CO2 on the bare (111) surface of bixbyite Y2O3, associative (non-dissociative) adsorption at 0.52 nm⁻² | r2SCAN+rVV10 | d_min(C_ads-Y_surf) 2.66 Å | d_min(O_ads-Y_surf) 2.36 Å | d_min(C_ads-O_surf) 1.37 Å | largest adsorption-induced change in C-O bond length 0.101 Å